Computed values

AlB3P4, sheet; PET-OMAD-S+D3(BJ) (machine-learned potential) (remark: doubtful: the cell and its end members may not have kept one structure); E_mix (reference: BP and AlP sheets of the same type) 193.8 meV per atom
Al3BP4, atomically thin sheet; r²SCAN (remark: doubtful: it includes the strain energy of another functional's geometry); E_mix (reference: BP and AlP sheets of the same type) 144.9 meV per atom